crystal & space group & case & functional & remark & result & experiment \\
\hline
C$_3$H$_9$IGe & P2$_1$/m & - & rVV10 & - & mean distance from the Ge site to its 3 nearest neighbours 1.967 Å & - \\
Hf4ZrSe8Te2 & P3m1 & at 4 GPa & r2SCAN+rVV10 & - & density of states within about 0.4 eV of the Fermi level 0.165 states/eV per atom & - \\
Np2Pd2In & P4/mbm & - & MS-B86bl & not the ground state & density of states within about 0.2 eV of the Fermi level 1.904 states/eV per atom; spin polarisation near the Fermi level 73.01 %; largest spin moment on one atom 3.644 μB & - \\
Ba$_4$MgSi$_4$Sr$_3$ & Pm & - & HSE06 hybrid DFT & - & theoretical smallest direct gap 0.527 eV & - \\
Co5PdAl6 & Cmmm & - & DFT (PBEsol) & - & density of states within about 0.4 eV of the Fermi level 0.517 states/eV per atom; spin polarisation near the Fermi level 17.29 %; largest spin moment on one atom 0.301 μB & - \\
BaO$_6$SnTi$_2$ & P4/mmm & - & DFT (PBEsol) & - & onset of strong absorption (10 per μm) 2.544 eV; reflectance at 589 nm 28.00 %; refractive index at 589 nm 3.244; extinction coefficient at 589 nm 0.098; refractive index at 193 nm 1.766; extinction coefficient at 193 nm 1.556 & - \\
pyrite-type N$_2$Si & - & +1.2% (001) biaxial strain & DFT (PBEsol) & - & mean electron effective mass 0.62 electron masses & - \\
FeLuO$_6$Sr$_2$ & Fm-3m & -1% (001) biaxial strain & r2SCAN meta-GGA & not the ground state & largest spin moment on one atom 2.550 μB; energy relative to the unstrained cell 3.118 meV/atom; mean in-plane stress, positive in tension -3.667 GPa & - \\
S$_3$SnSr$_2$ & C2/m & - & B3LYP & doubtful: it includes the strain energy of another functional's geometry & energy relative to the Immm order 5.722 meV/atom & - \\
FeN$_2$Ti$_7$ & Fm-3m & - & HSE06 hybrid DFT & not the ground state; doubtful & volume 14 Å³ per atom & - \\
CoFe$_4$Ni$_3$ & Fmm2 & - & DFT (PBEsol) & not the ground state & volume 10 Å³ per atom & - \\
As$_2$Mo & Cmc2$_1$ & - & PBEsol+DMFT & - & largest lasting moment of a d shell in the paramagnet 0.030 μB; largest instantaneous moment of a d shell 1.732 μB; mass enhancement of the quasiparticles 1.111 & - \\
Co$_3$NiZr$_2$ & R-3m & +0.75% (10-10) biaxial strain & HSE06 hybrid DFT & - & density of states within about 0.2 eV of the Fermi level 0.825 states/eV per atom; energy relative to the unstrained cell 1.424 meV/atom; mean in-plane stress, positive in tension 2.173 GPa & - \\
Pd$_3$W & Pm-3m & - & HSE06 hybrid DFT & - & theoretical band gap 0.0 eV & - \\
ordered NbRuGe$_{0.5}$Si$_{0.5}$ & Pmc2$_1$ & - & PET-OMat-S (machine-learned potential) & - & shear modulus (Hill average) 76.97 GPa; Young's modulus (Hill average) 205.9 GPa; Poisson's ratio (Hill average) 0.338; longitudinal speed of sound in a polycrystal 5.980 km/s; transverse speed of sound in a polycrystal 2.961 km/s; elastic Debye temperature 397.7 K & - \\
InPd$_2$Zr & P4/mmm & - & PBEsol+DMFT & - & largest lasting moment of a d shell in the paramagnet 0.021 μB; largest instantaneous moment of a d shell 0.768 μB; mass enhancement of the quasiparticles 1.012 & - \\
Au2Ag3 & P2/m & - & EAM (force field) & - & lowest optical phonon at the zone centre (negative if imaginary) 49.11 cm⁻¹ & - \\
Co2CuAl4 & I4/mmm & - & r2SCAN meta-GGA & - & bulk modulus 122 GPa & - \\
MnO$_4$TiV & Cm & +0.8% (010) biaxial strain & DFT (PBEsol) & - & spin polarisation near the Fermi level -57.93 %; largest spin moment on one atom 4.162 μB; energy relative to the unstrained cell 1.117 meV/atom; mean in-plane stress, positive in tension 2.548 GPa & - \\
wurtzite AsGa & P6$_3$mc & +3% (11-20) biaxial strain & HSE06 hybrid DFT & - & theoretical smallest direct gap 0.702 eV; hole mass (harmonic mean over directions) 0.114 m_e; energy relative to the unstrained cell 19.43 meV/atom; mean in-plane stress, positive in tension 4.452 GPa & unstrained AsGa (F-43m): hole mass 0.51 m_e (density-of-states); unstrained AsGa (sphalerite, F-43m): band gap 1.43 eV (at Γ) \\
C$_8$Si$_5$Zr$_3$ & P3m1 & - & DFT (PBEsol) & - & volume 12 Å³ per atom & - \\
AgAl$_5$Cu$_2$ & Cm & - & HSE06 hybrid DFT & - & density of states within about 0.2 eV of the Fermi level 0.236 states/eV per atom & - \\
ordered Sc$_{0.5}$Ga$_{2.5}$BN$_4$ & P3m1 & constrained to the ScAl$_5$B$_2$N$_8$ lattice & TM & - & mean electron effective mass 0.82 electron masses & - \\
ClFeMoS$_4$ & P4/nmm & - & rVV10 & - & density 3.019 g/cm³; mean distance to the nearest neighbour 2.205 Å; lattice constant a 7.901 Å; lattice constant c 5.560 Å; mean distance from the S site to its 2 nearest neighbours 2.285 Å & - \\
AgCu$_4$Pt$_3$ & Pmm2 & -3% strain along the [010] axis, no transverse cell relaxation & r2SCAN meta-GGA & - & density of states within about 0.2 eV of the Fermi level 0.434 states/eV per atom; uniaxial stress, positive in tension -6.903 GPa & - \\
SbTaZr$_2$ & P4/mmm & - & PET-OMat-S (machine-learned potential) & - & shear modulus (Hill average) 50.86 GPa; Young's modulus (Hill average) 134.0 GPa; elastic constant C11 181.2 GPa; elastic constant C12 116.7 GPa; elastic constant C13 77.53 GPa; elastic constant C33 196.1 GPa & - \\
Br$_6$NbV & Fm-3m & - & r2SCAN meta-GGA & - & density of states within about 0.2 eV of the Fermi level 0.553 states/eV per atom; spin polarisation near the Fermi level -99.27 %; largest spin moment on one atom 2.578 μB & - \\
Ba3AsClBr2 & P4/mmm & - & DFT-LDA & doubtful: it includes the strain energy of another functional's geometry & formation energy -2.1 eV per atom & - \\
AgTe$_2$Y & I-42d & - & r2SCAN meta-GGA & - & bulk modulus 37 GPa & - \\
RuS$_4$W$_3$ & P-1 & - & DFT (PBEsol) & - & formation energy -0.4 eV per atom & - \\
Ag$_9$NiTa$_2$ & P4/mmm & constrained to the Ta$_2$Pt$_9$Ni lattice & HSE06 hybrid DFT & doubtful & net magnetic moment 0.4 μB per atom & - \\
AsPTa & P2/c & +1.6% strain along the [010] axis, no transverse cell relaxation & DFT (PBEsol) & - & energy relative to the unstrained cell 3.226 meV/atom; uniaxial stress, positive in tension 4.076 GPa & - \\